First-principles data

With DFT (PBEsol), we obtain for NiCo2Ru2 (space group P2/m, #10) a DOS within ~0.4 eV of EF of 1.255 states/eV per atom, a spin polarization P close to the Fermi level of -30.82 %, an arithmetic mean of the Voigt and Reuss shear moduli of 128.6 GPa, a VRH-averaged elastic modulus E of 331.4 GPa, a frequency of the highest optical mode at Γ in the computed cell of 280.8 cm-1 and a highest spin magnetic moment among all atomic sites of 1.753 μ_B. Calculations on AlAuZr (space group P-6m2, #187) with DFT (PBEsol) yield a DOS within ~0.4 eV of EF of 0.613 states/eV per atom and a frequency of the highest optical mode at Γ in the computed cell of 335.8 cm-1.